Computed values

Formula, Case, Method, Remark, net atomic charge on the attacked S (Bader) [e], Bader effective charge of the departing S atom [e], Bader charge on the O atom of the molecule [e], Bader effective charge of the H atom that undergoes transfer [e]
amorphous phase of GeS₂, "reaction S-S + H2O → S-OH + H-S of one molecule with one S-S bond, at one 2.06 Å bond picked for a low transition state, with the attacked S bonded to 1 S and 1 Ge, and the leaving S to 1 S and 1 Ge at an angle of 106° to the bond, in the product", r2SCAN+rVV10, a learned potential made the glass, 0.24, -0.29, -1.17, 0.00